Simulation summary

Within r2SCAN + SOC, monoclinic Zr2TiNi3PdAs4 (space group Pm, #6) (remark: The undoped crystal's own electrons and holes change the coefficient by 10 μV/K or more up to 10²⁰ per cm³ at 300 K, up to 10²¹ at 600 K and up to 10²¹ at 900 K, and the second set's often at heavier doping and lower temperature too. Those values, of which some even have their sign reversed, hang on the overlap, and on giving electrons and holes the same relaxation time. r2SCAN can close a real gap. HSE06 gives these bands no gap) is found to have a undoped Seebeck coefficient (best conducting, 300 K) of 9 μV/K, a undoped Seebeck coefficient (best conducting, 600 K) of 25 μV/K, a undoped Seebeck coefficient (best conducting, 900 K) of 30 μV/K, a undoped Seebeck coefficient (second, 300 K) of -25 μV/K, a undoped Seebeck coefficient (second, 600 K) of -49 μV/K and a undoped Seebeck coefficient (second, 900 K) of -52 μV/K.

CoAsS (space group Pmn21) was studied in r2SCAN + SOC (remark: The undoped crystal's own electrons and holes change the coefficient by 10 μV/K or more up to 10¹⁹ per cm³ at 300 K, up to 10²⁰ at 600 K and up to 10²⁰ at 900 K, and the second set's often at heavier doping and lower temperature too. Those values hang on the gap, and on giving electrons and holes the same relaxation time. r2SCAN usually makes a gap too narrow. HSE06 gives these bands a gap of 0.78 eV), where its undoped Seebeck coefficient (c, 300 K) equals -17 μV/K, its undoped Seebeck coefficient (c, 600 K) equals -27 μV/K and its undoped Seebeck coefficient (c, 900 K) equals -33 μV/K.

CaAl2Ge2 (space group P-3m1) was studied in r2SCAN + SOC (remark: The undoped crystal's own electrons and holes change the coefficient by 10 μV/K or more up to 10²⁰ per cm³ at 300 K, up to 10²⁰ at 600 K and up to 10²⁰ at 900 K, and the second set's often at heavier doping and lower temperature too. Those values, of which some even have their sign reversed, hang on the overlap, and on giving electrons and holes the same relaxation time. r2SCAN can close a real gap. HSE06 gives these bands no gap), where its undoped Seebeck coefficient (a, 300 K) equals -65 μV/K, its undoped Seebeck coefficient (a, 600 K) equals -89 μV/K, its undoped Seebeck coefficient (a, 900 K) equals -98 μV/K, its undoped Seebeck coefficient (c, 300 K) equals 33 μV/K, its undoped Seebeck coefficient (c, 600 K) equals 63 μV/K and its undoped Seebeck coefficient (c, 900 K) equals 75 μV/K.

Within HSE06 + SOC, monoclinic aluminum telluride Al2Te5 (space group C2/m, #12) is found to have a undoped Seebeck coefficient (900 K) of -166 μV/K.

Within HSE06 + SOC, hexagonal calcium palladium telluride CaPdTe (space group P6_3/mmc, #194) is found to have a undoped Seebeck coefficient (a, 300 K) of -35 μV/K, a undoped Seebeck coefficient (a, 600 K) of 5 μV/K, a undoped Seebeck coefficient (a, 900 K) of 72 μV/K, a undoped Seebeck coefficient (c, 300 K) of -4 μV/K, a undoped Seebeck coefficient (c, 600 K) of -42 μV/K and a undoped Seebeck coefficient (c, 900 K) of -98 μV/K.

orthorhombic zirconium tin telluride ZrSnTe4 (space group Cmc2_1, #36) was studied in HSE06 + SOC, where its undoped Seebeck coefficient (c, 300 K) equals 465 μV/K, its undoped Seebeck coefficient (c, 600 K) equals 270 μV/K and its undoped Seebeck coefficient (c, 900 K) equals 200 μV/K.

Within r2SCAN + SOC, monoclinic CuSi2P3 (space group Cc, #9) (remark: The undoped crystal's own electrons and holes change the coefficient by 10 μV/K or more up to 10¹⁸ per cm³ at 600 K and up to 10¹⁹ at 900 K, and the second set's often at heavier doping and lower temperature too. Those values, of which some even have their sign reversed, hang on the gap, and on giving electrons and holes the same relaxation time. r2SCAN usually makes a gap too narrow. HSE06 gives these bands a gap of 0.98 eV) is found to have a undoped Seebeck coefficient (300 K) of -156 μV/K, a undoped Seebeck coefficient (600 K) of -103 μV/K and a undoped Seebeck coefficient (900 K) of -92 μV/K.

Within HSE06 + SOC, trigonal calcium zinc phosphide CaZn2P2 (space group P-3m1, #164) is found to have a undoped Seebeck coefficient (a, 900 K) of -286 μV/K and a undoped Seebeck coefficient (c, 900 K) of 552 μV/K.

Within r2SCAN + SOC, SrSiP2 (space group I-42d) is found to have a undoped Seebeck coefficient (900 K) of 200 μV/K.

Within r2SCAN + SOC, trigonal AgNbTeO6 (space group P-31c, #163) (remark: The undoped crystal's own electrons and holes change the coefficient by 10 μV/K or more up to 10¹⁸ per cm³ at 600 K and up to 10¹⁹ at 900 K, and the second set's often at heavier doping and lower temperature too. Those values, of which some even have their sign reversed, hang on the gap, and on giving electrons and holes the same relaxation time. r2SCAN usually makes a gap too narrow. HSE06 gives these bands a gap of 1.99 eV) is found to have a undoped Seebeck coefficient (a, 600 K) of -627 μV/K, a undoped Seebeck coefficient (a, 900 K) of -469 μV/K, a undoped Seebeck coefficient (c, 600 K) of 645 μV/K and a undoped Seebeck coefficient (c, 900 K) of 519 μV/K.

Sr2VN3 (space group Cmce) was studied in r2SCAN + SOC, where its undoped Seebeck coefficient (900 K) equals -232 μV/K.

monoclinic MoAl3 intermetallic (space group C2/m, #12) was studied in r2SCAN + SOC (remark: The undoped crystal's own electrons and holes change the coefficient by 10 μV/K or more up to 10²⁰ per cm³ at 300 K, up to 10²¹ at 600 K and up to 10²¹ at 900 K, and the second set's often at heavier doping and lower temperature too. Those values, of which some even have their sign reversed, hang on the overlap, and on giving electrons and holes the same relaxation time. HSE06 gives these bands a gap of 0.09 eV), where its undoped Seebeck coefficient (third, 300 K) equals 140 μV/K, its undoped Seebeck coefficient (third, 600 K) equals 90 μV/K and its undoped Seebeck coefficient (third, 900 K) equals 29 μV/K.

Within r2SCAN + SOC, orthorhombic barium hafnium sulfide BaHfS3 (space group Pnma, #62) is found to have a undoped Seebeck coefficient (a, 900 K) of -647 μV/K, a undoped Seebeck coefficient (b, 900 K) of -683 μV/K and a undoped Seebeck coefficient (c, 900 K) of -638 μV/K.

CaPtO3 (space group Cmcm) was studied in r2SCAN + SOC, where its undoped Seebeck coefficient (900 K) equals -385 μV/K.

orthorhombic niobium cobalt silicide NbCoSi (space group Pnma, #62) was studied in r2SCAN + SOC (remark: The undoped crystal's own electrons and holes change the coefficient by 10 μV/K or more up to 10²¹ per cm³ at 300 K, up to 10²¹ at 600 K and up to 10²¹ at 900 K, and the second set's often at heavier doping and lower temperature too. Those values, of which some even have their sign reversed, hang on the overlap, and on giving electrons and holes the same relaxation time), where its undoped Seebeck coefficient (300 K) equals 9 μV/K, its undoped Seebeck coefficient (600 K) equals 3 μV/K and its undoped Seebeck coefficient (900 K) equals -2 μV/K.

orthorhombic Hg4Te3Se (space group Pmn2_1, #31) was studied in r2SCAN + SOC (remark: The undoped crystal's own electrons and holes change the coefficient by 10 μV/K or more up to 10¹⁹ per cm³ at 300 K, up to 10²⁰ at 600 K and up to 10²⁰ at 900 K, and the second set's often at heavier doping and lower temperature too. Those values, of which some even have their sign reversed, hang on the gap, and on giving electrons and holes the same relaxation time. r2SCAN usually makes a gap too narrow. HSE06 gives these bands no gap), where its undoped Seebeck coefficient (300 K) equals -76 μV/K, its undoped Seebeck coefficient (600 K) equals -71 μV/K and its undoped Seebeck coefficient (900 K) equals -65 μV/K.